Computed values

PrRe4Si2 (Cmmm); DFT (PBEsol); shear modulus 110 GPa; Young's modulus 274 GPa
Nd3FeO6 (Cmc21); DFT (r2SCAN); shear modulus 55 GPa; Young's modulus 145 GPa
SrMg4Ge3 (P4/mmm); DFT (r2SCAN); shear modulus 43 GPa; Young's modulus 102 GPa
Y3PbC (Pm-3m); DFT (r2SCAN); shear modulus 64 GPa; Young's modulus 153 GPa
YAuZn4 (P-6m2); DFT (r2SCAN); shear modulus 48 GPa; Young's modulus 123 GPa
Bi2Te (P-3m1); r2SCAN+rVV10; shear modulus 20 GPa; Young's modulus 50 GPa
ordered W0.25Mo0.75 (Fm-3m); DFT (r2SCAN); shear modulus 137 GPa; Young's modulus 354 GPa
Cu3Au-type Mn3Sb; DFT (r2SCAN); shear modulus 43 GPa; Young's modulus 107 GPa
Dy2Rh3In (P-3m1); DFT (r2SCAN); shear modulus 47 GPa; Young's modulus 127 GPa
Au2InGe (Pmmn); DFT (r2SCAN); shear modulus 22 GPa; Young's modulus 62 GPa
Zn3SeS2 (Imm2); DFT (r2SCAN); shear modulus 34 GPa; Young's modulus 88 GPa
Ti2Zn2Al (Cmmm); DFT (r2SCAN); shear modulus 73 GPa; Young's modulus 182 GPa
Be2GeSiAs4 (I-4); DFT (r2SCAN); shear modulus 61 GPa; Young's modulus 146 GPa
Ti3Au (Cmcm); DFT (r2SCAN); shear modulus 48 GPa; Young's modulus 128 GPa
CsAgThS3 (Cmcm); r2SCAN+rVV10; shear modulus 22 GPa; Young's modulus 55 GPa
ordered In1.5Ga0.5O3 (R-3); DFT (r2SCAN); shear modulus 71 GPa; Young's modulus 189 GPa
Mn3WO6 (R-3); DFT (r2SCAN); shear modulus 47 GPa; Young's modulus 127 GPa
PtAg8 (I4/mmm); DFT (r2SCAN); shear modulus 36 GPa; Young's modulus 97 GPa
YSc(BO3)2 (R-3); r2SCAN+rVV10; shear modulus 71 GPa; Young's modulus 185 GPa
ordered ZnTe0.5Se0.5 (P-4m2); DFT (r2SCAN); shear modulus 27 GPa; Young's modulus 70 GPa
metallic lead (Fm-3m); DFT (r2SCAN); shear modulus 11 GPa; Young's modulus 29 GPa; vs experiment: shear modulus = 5.4 GPa, Young's modulus = 15.8 GPa
ordered HfGe0.125Si0.875 (P-1); DFT (r2SCAN); shear modulus 99 GPa; Young's modulus 246 GPa
Zr5Se8 (Cm); r2SCAN+rVV10; shear modulus 27 GPa; Young's modulus 68 GPa
Mg2SiSe4 (Pnma); r2SCAN+rVV10; shear modulus 27 GPa; Young's modulus 70 GPa